zinc-blende aluminum monophosphide [F-43m, no. 216], Mn at an interstitial site / DFT (r2SCAN) / distance between Mn and its nearest neighbor P in the +2 charge state: 2.39 angstrom / distance between Mn and its nearest neighbor P in the +1 charge state: 2.35 angstrom